According to transition-state theory on rev-vdW-DF2//r²SCAN+rVV10, tricarbonyl(trimethylenemethane)ruthenium adsorbed on a full inhibitor layer of (dimethylamino)dimethyl(octyl)silane (bound by SiMe2(nOct)(NMe2) → SiC12H28N* + ½ H2; 1.3 per nm²) on Cu(111) (clean surface) (1.48 nm² supercell) (remark: not checked against measurements; with estimated vibrations) has a log10 of the rate constant of molecular desorption in s⁻¹ (150 °C) of 12.8.

At the r²SCAN+rVV10 level, the reaction Ru(tmm)(CO)3 → Ru(tmm)(CO)2* + CO (Ru(tmm)(CO)3 = tricarbonyl(trimethylenemethane)ruthenium) at a full inhibitor layer of acetic acid (bound by AcOH + OH* → C2H3O2* + H2O; 4.1 per nm²) on amorphous MoO3 with 4.1 OH per nm² (a model of molybdenum's native oxide) (1.46 nm² cell) (remark: not checked against measurements; from a constrained structure, not a true saddle; one patch of a glass that a learned potential made; the reference layer relaxed to a lower form) shows a shift of the transition-state energy by the inhibitor (inhibited less uninhibited surface, each at its best site) of 0.41 eV.

According to transition-state theory on r²SCAN+rVV10, the reaction Mo(cht)(CO)3 → C10H7MoO3* + H* (by C-H scission; Mo(cht)(CO)3 = tricarbonyl(cycloheptatriene)molybdenum) on amorphous WO₃ with 4.1 × 10¹⁴ OH/cm² (model of W native oxide) (cell footprint 1.46 nm², gas pressure set to 10 Pa) (remark: this method missed its lab check on sticking probabilities; a higher saddle may lie on the way; an unconfirmed saddle; an upper limit; one patch of a glass that a learned potential made; other bonds change too; the product can fall back, so it assumes a further step that takes 1 s; with estimated vibrations) has a log10 of the net rate per site in s⁻¹, ignoring competing reactions (150 °C) of -20.8, a log10 of the net rate per site in s⁻¹, ignoring competing reactions (250 °C) of -19.8, a log10 of the net rate per site in s⁻¹, ignoring competing reactions (350 °C) of -19.1 and a log10 of the net rate per site in s⁻¹, ignoring competing reactions (450 °C) of -18.6.

At the transition-state theory on optB88-vdW//r²SCAN+rVV10 level, the reaction Mo(PhEt)2 → Mo(PhEt)* + PhEt (Mo(PhEt)2 = bis(ethylbenzene)molybdenum) on bare amorphous Al2O3 (1.11 nm² cell, gas at 10 Pa) (remark: r2SCAN+rVV10 missed its lab check on sticking probabilities; a lower path may exist; from a constrained structure, not a true saddle; one patch of a glass that a learned potential made; with estimated vibrations) shows a log10 of the reaction probability per collision (250 °C) of -2.8.

According to transition-state theory on r²SCAN+rVV10, the reaction Ru(CO)3(chd·H)* + H2 → RuH(CO)3* + chd·H2 on amorphous TiO2 with 4.1 OH per nm², carrying the product of O-H* + Ru(chd)(CO)3 → O-Ru(CO)3(chd·H)* (cell footprint 1.46 nm², gas pressure set to 10 Pa) (remark: not checked against measurements; one patch of a glass that a learned potential made) has a Arrhenius activation energy of the reaction from the adsorbed state (250 °C) of 1.05 eV, a log10 of the prefactor of the reaction from the adsorbed state in s⁻¹ (250 °C) of 12.2, a log10 of the rate constant of the reaction from the adsorbed state in s⁻¹ (250 °C) of 2.1, a log10 of the reverse rate constant in s⁻¹ (250 °C) of 5.9, a Arrhenius activation energy of desorption of the gaseous product (250 °C) of 0.74 eV and a log10 of the prefactor of desorption of the gaseous product in s⁻¹ (250 °C) of 16.8.

At the r²SCAN+rVV10 level, the reaction Ge-H* + MoO2Cl2 → Ge-(MoO2Cl2·H)* on Si₀.₅Ge₀.₅(100):OH,H with OH on Si and H on Ge in each dimer, alternating sides along the row (1.22 nm² supercell) (remark: this method missed its lab check on barriers; a lower, reacted state exists; one random arrangement of the alloy) shows an activation barrier (from the adsorbed state) of 0.76 eV.

At the rev-vdW-DF2//r²SCAN+rVV10 level, the reaction SiMe2(NMe2)2 → SiMe2(NMe2)* + NMe2* (SiMe2(NMe2)2 = bis(dimethylamino)dimethylsilane) on wurtzite CoO(0001) with 5.7 bridging OH per nm² (a model of cobalt's native oxide) (1.40 nm² cell) (remark: not checked against measurements; this method nearly closes the oxide's gap) shows a reaction energy (from the separated reactants to the adsorbed products) of -1.21 eV.

According to optB88-vdW//r²SCAN+rVV10, the reaction [C7H7N]H* + Hf(NMe2)4 → [C7H7N]Hf(NMe2)3* + HNMe2 (Hf(NMe2)4 = tetrakis(dimethylamido)hafnium) at a full inhibitor layer of p-toluidine (bound by toluidine + OH* → C7H8N* + H2O; 4.2 per nm²), less one molecule per cell, on a-HfO₂ with a surface OH coverage of 6.7 per nm² (1.19 nm² supercell) (remark: not checked against measurements; an unconfirmed saddle; one patch of a glass that a learned potential made; other bonds change too) has a transition-state energy (relative to the separated reactants) of 0.88 eV and an activation barrier (from the adsorbed state) of 2.06 eV.

At the r²SCAN+rVV10 level, bis(ethylcyclopentadienyl)ruthenium adsorbed on a full inhibitor layer of (dimethylamino)dimethyl(octyl)silane (bound by SiMe2(nOct)(NMe2) + H* → SiC10H23* + C2H7N; 2.8 per nm²) on a-SiO₂ with a surface OH coverage of 4.1 per nm² (1.45 nm² supercell) (remark: not checked against measurements; one patch of a glass that a learned potential made; the slab has a lower form) shows a molecular adsorption energy (negative if bound) of -1.08 eV.

According to optB88-vdW//r²SCAN+rVV10, the reaction Mo(cht)(CO)3 → Mo(cht)(CO)2* + CO* (and then CO leaves to the gas; Mo(cht)(CO)3 = tricarbonyl(cycloheptatriene)molybdenum) at a full inhibitor layer of acetylacetone (enol) (bound by Hacac → C5H7O2* + ½ H2; 3.4 per nm²), less one molecule per cell, on bare TiN(100) (1.78 nm² cell) (remark: not checked against measurements; a spectator ligand has slipped on or left its metal) has a transition-state energy (relative to the separated reactants) of 0.51 eV, an activation barrier (from the adsorbed state) of 1.19 eV, a shift of the transition-state energy by the inhibitor (inhibited less uninhibited surface, each at its best site) of 1.35 eV, a reaction energy (from the separated reactants to the adsorbed products) of -0.03 eV and a reaction energy (from the separated reactants to the separated products) of 0.91 eV.

According to r²SCAN+rVV10, the reaction Hf(NMe2)4 → C8H23HfN4* + H* (by C-H scission; Hf(NMe2)4 = tetrakis(dimethylamido)hafnium) at a full inhibitor layer of FC6H4NH2 (bound by FC6H4NH2 → C6H5NF* + ½ H2; 2.7 per nm²) on W(110) (clean surface) (1.48 nm² supercell) (remark: other bonds change too) has a Bader charge of the reacting C atom at the transition state of 0.54 e and a Bader charge of the reacting H atom at the transition state of -0.19 e.

At the transition-state theory on rev-vdW-DF2//r²SCAN+rVV10 level, H2 adsorbed on a full inhibitor layer of acetic acid (bound by AcOH → C2H3O2* + ½ H2; 5.2 per nm²) on clean c-TaN(100), distorted (cell footprint 1.54 nm², gas pressure set to 10 Pa) (remark: r2SCAN+rVV10 missed its lab check on layers' densities and losses; the ideal slab's distortion is peculiar to this cell) shows a log10 of the equilibrium fractional coverage by the intact molecule, ignoring reactions (250 °C) of -9.0.

According to optB88-vdW//r²SCAN+rVV10, tetrakis(dimethylamido)hafnium adsorbed on a full inhibitor layer of aniline (bound by aniline → C6H6N* + ½ H2; 3.0 per nm²), less one molecule per cell, on Rh(111) (clean surface) (0.99 nm² supercell) (remark: not checked against measurements; its electronic state is in doubt; r2SCAN+rVV10's magnetism here may be an artefact) has a molecular adsorption energy (negative if bound) of -1.47 eV.

At the optB88-vdW//r²SCAN+rVV10 level, the reaction [C4H9S]* + Si(NCO)4 → NCO* + [C4H9S]Si(NCO)3 at a full inhibitor layer of butanethiol (bound by BuSH → C4H9S* + ½ H2; 5.9 per nm²) on Mo(110) (clean surface) (1.54 nm² supercell) (remark: not checked against measurements) shows a reaction energy (from the separated reactants to the adsorbed products) of 1.26 eV and a reaction energy (from the separated reactants to the separated products) of 2.31 eV.

According to transition-state theory on r²SCAN+rVV10, HfCl4 adsorbed on a full inhibitor layer of butylsilane (bound by SiH3(nBu) → SiC4H10* + H2; 6.3 per nm²) on Ru(0001) (clean surface) (cell footprint 1.57 nm², gas pressure set to 10 Pa) (remark: not checked against measurements; the reference layer relaxed to a lower form; with estimated vibrations) has a log10 of the equilibrium fractional coverage by the intact molecule, ignoring reactions (250 °C) of -10.0.

According to transition-state theory on optB88-vdW//r²SCAN+rVV10, tetrakis(dimethylamido)zirconium adsorbed on disordered RuO₂ on Ru(0001) with an OH density of 3.8 nm⁻² (ruthenium native-oxide model) (cell footprint 1.57 nm², gas pressure set to 10 Pa) (remark: not checked against measurements; includes a change of the surface's moments; includes a rearrangement of the surface; its electronic state is in doubt; one patch of a glass that a learned potential made) has a log10 of the equilibrium fractional coverage by the intact molecule, ignoring reactions (250 °C) of 0.0.